r²SCAN+rVV10 predicts that the Au1 Sb1 Sn2 (112̄0) surface in R3m (6.2 Å thick layer) (remark: doubtful: it includes the strain energy of another functional's geometry) has a γ_surf of 0.60 J/m².

SCAN predicts that Au substituting for Cu in CoNiCuAl2 in P3m1 (1 in 6) (remark: doubtful: it includes the strain energy of another functional's geometry) has a ΔE_sub of -0.57 eV.

optB88-vdW gives the N2 Ti1 W1 (112̄0) surface in P3m1 (4.6 Å thick layer) (remark: doubtful: it includes the strain energy of another functional's geometry) a γ_surf of 1.56 J/m².

PET-MAD-S 1.6 (machine-learned potential) gives Al1 Pd1 Rh1 Zn1 in P4mm a bulk elastic modulus of 154 GPa.

r²SCAN+SOC gives C2 Hf2 N3 Nb3 in C2/m a theoretical Eg of 0.00 eV.

SOGGA11 gives a neutral O vacancy (V_O) (next to 3 Mo) in Mo3 Ni2 O8 in P6₃mc (26-atom host supercell) a net magnetic moment of the simulation cell (spin only) of 8 Bohr magnetons and a largest single-site spin moment (m_max) of 1.564 Bohr magnetons.

DFT-r2SCAN predicts that a Ta dopant on a Ti site (Ta_Ti) in L12 TiCo₃ in Pm3̄m (substitution level 1/8) (remark: doubtful) has a ΔE_sub of 0.46 eV.

DFT-HSE06 gives the (10-10) surface of Hf2V3Fe in P63/mmc (13.3 Å film) (remark: doubtful: it includes the strain energy of another functional's geometry) a γ_surf of 2.45 J/m².

DFT-PBEsol gives neutral B at an interstitial site (Bᵢ) in Sb5 Ti11 in C2 (32-atom host supercell) a density of states N(E) averaged over approximately EF ± 0.4 eV of 0.990 states/eV per atom.

DFT-HSE06 gives Co3In2O8 in C2/m a formation energy of -1.34 eV/atom.

DFT (LDA) gives the Ag3 In1 (101̄0) surface in P6₃/mmc (10.2 Å thick layer) (remark: doubtful: it includes the strain energy of another functional's geometry) a γ_surf of 0.97 J/m².

v2-sregTM gives the Bi3 Pd2 Sr2 (1 0 0) surface in C2/m (15.9 Å thick layer) a density of states N(E) averaged over approximately EF ± 0.2 eV of 0.364 states/eV per atom.

DFT (LDA) gives a neutral W-on-Rh antisite (W_Rh) in B3 Rh1 W3 in Cmcm (42-atom cell, chemical potentials of the pure elements) (remark: doubtful: it includes the strain energy of another functional's geometry) a defect formation energy of 1.04 eV.

r²SCAN+SOC predicts that an Ag dopant on a Ta site (Ag_Ta) in Pd2 Ta1 in Immm (substitution level 1/9) (remark: doubtful: it includes the strain energy of another functional's geometry) has a ΔE_sub of 1.35 eV.

PBEsol+SOC gives a neutral Ge-on-U antisite (Ge_U) in scheelite-type UGeO₄ (24-atom host supercell) (remark: doubtful: the moment doesn't fit the electron count, so bands are partly filled on this k-mesh) a net magnetic moment of the simulation cell (spin only) of 3.017 Bohr magnetons, a largest single-site spin moment (m_max) of 1.195 Bohr magnetons and a maximum absolute local orbital moment of 1.529 Bohr magnetons.

DFT-HSE06 predicts that the Mo1 P4 Ta1 W2 (112̄0) surface in P6̄m2 (8.1 Å thick layer) has a theoretical Eg of 0.00 eV.

DFT-HSE06 predicts that the (010) surface of Hf2PdSi2 in C2/m (7.8 Å film) (remark: doubtful: it includes the strain energy of another functional's geometry) has a γ_surf of 2.42 J/m².

PET-OMat-S (machine-learned potential) predicts that the As3 In5 P1 Sb1 (1 0 0) surface in Imm2 (8.7 Å thick layer) has a γ_surf of 0.43 J/m².

DFT-r2SCAN predicts that an Au dopant on a Ni site (Au_Ni) in Co1 Ga6 Ni2 in P3̄m1 (substitution level 1/8) (remark: doubtful) has a ΔE_sub of 0.27 eV.

rSCAN gives a sheet of C1 I2 Y2 in R3̄m (1-layer-thick film) (remark: doubtful: it includes the strain energy of another functional's geometry) a formation energy of -1.30 eV/atom.

PET-MAD-S 1.6 (machine-learned potential) predicts that Ag4Sc4CdIn3Al4 in Immm has a S-wave velocity of the polycrystalline material of 2.484 km s⁻¹ and a Debye temperature (elastic) of 306.9 K.

MS-PBEl predicts that the Ge2 Hf2 Ru1 (1 0 0) surface in P4/mbm (9.6 Å thick layer) has a density of states N(E) averaged over approximately EF ± 0.2 eV of 0.665 states/eV per atom.

vdW-DF3-opt1 gives the (100) surface of Au8InSn2 in C2/m (22.1 Å film) (remark: doubtful: it includes the strain energy of another functional's geometry) a γ_surf of 0.69 J/m².

r²SCAN+SOC gives Ca2 Cu4 Mg1 Si3 in C222 a density of states N(E) averaged over approximately EF ± 0.4 eV of 0.384 states/eV per atom.